crystal; case; theory; remark; -1/-2 trap level above the Si₀.₇₅Ge₀.₂₅ valence band edge [eV]
Si vacancy near the SiO₂/Si₀.₇₅Ge₀.₂₅(001) interface (Si₀.₇₅Ge₀.₂₅ strained to Si); 5.0 Å deep in Si₀.₇₅Ge₀.₂₅ from interface 1, site coordinated by 1 Ge and 3 Si; r2SCAN; "one site in one model; not converged with the cell's size; the same calculation in HSE06 missed its lab check"; 0.54